* In_3/(2×1)-O/W(110) (θ_O = 0.5 ML, O at 3-fold hollow sites), lowest heaped or upright form: r²SCAN+rVV10 shortest In-In distance in the cluster 3.05 angstrom, distance to the nearest surface O atom 2.58 angstrom, cluster net charge from Bader analysis 0.81 e, Hirshfeld net spin population N↑ − N↓ of the cluster 0.0 μB, adhesion energy from a single-point free-cluster reference at the supported geometry (positive if bound) 4.56 eV